First-principles data

Q: What does r2SCAN+rVV10 give for the reaction O-H* + AlMe3 → O-AlMe2* + CH4 (first ligand exchange) on TiN(111) surface with every next-layer N site taken by O and H bound to one O in three (periodic surface cell, 0.93 nm²)?
A: The length of the new Al-O bond in the product is 1.74 Å.